First-principles data

ordered In0.6Al0.4As in R3m by HSE03 → computed lowest direct band-gap energy E_dir 0.852 eV
CaTe2 in Pa-3 by r2SCAN → unit-cell parameter a 7.581 angstrom
GeSi2N4 in R3m, neutral missing N atom (site 3 of 4), 28-atom simulation cell, with respect to the elemental phases by LDA → defect formation enthalpy ΔH_f 5.74 eV
ordered PbS0.8Se0.2(110) slab in I4/mmm, 11.8 Å slab by LDA (remark: doubtful) → surface energy γ 0.24 J/m2
ordered Sc2Hf0.5Zr0.5O5 in Pm, neutral native Hf interstitial, periodic cell with 32 atoms by r2SCANh (remark: doubtful: the moment doesn't fit the electron count, so bands are partly filled on this k-mesh) → computed largest energy gap near the Fermi level 3.082 eV, computed occupied-unoccupied gap 0.000 eV, total spin moment per cell 1.5 μB, largest on-site spin moment 0.223 μB
W2MoSi6 in C222 by PET-MAD-S 1.6 (machine-learned potential) → volume per atom 13.3 Å³ per atom
HfTiSi2 in Pmn21, (100) surface, 7.4 Å film by PET-OMat-S (machine-learned potential) → surface energy γ 1.85 J/m2
MgHgZnTe3 in Imm2 by PBE → computed band gap 0.81 eV
SnSSe in P21/m by PBE+D3(BJ) → harmonic mean of the directional hole effective masses 0.494 m₀
ordered Mg2Ge0.5Si0.5O4 in I-4, neutral missing Mg atom, periodic cell with 28 atoms by r2SCAN → total spin moment per cell 2 μB, largest on-site spin moment 0.336 μB
YSc2N3 in P-3m1, (10-10) surface, 11.4 Å film by PBE → work function 3.62 eV
MnI2 in P-3m1, two-dimensional crystal, 1 monolayer by LDA (remark: not the ground state) → ionization energy 5.50 eV
Ir2NiSi6 in I4/mmm by PET-OMat-S (machine-learned potential) → heat of formation -0.46 eV per atom
ordered Ga0.5Al0.5P, film, in (11-20) orientation,, approximately 8 Å thick, {110} in cubic notation, with arsenic replacing the outermost phosphorus by PBEsol → ionization energy 5.24 eV
Ag3AuAs4O12 in C2 by PBE → heat of formation -0.78 eV per atom
LiFe2ZnAs2 in Pmma by PET-OMat-S (machine-learned potential) → heat of formation -0.28 eV per atom